{"compound": "polar orthorhombic (Pca21) Hf0.5Zr0.5O2 with Pb on 6.25% of the cation sites and compensating vacancies on 3.12% of the O sites", "system": "stress-free, one quasi-random Hf15Zr15Pb2O62 cell, uniform polarization reversal with oxygen crossing the cation planes, through Pbcm", "method": "HSE06 on r2SCAN+rVV10 geometries", "calculated energy band gap (at the transition state) [eV]": 4.09}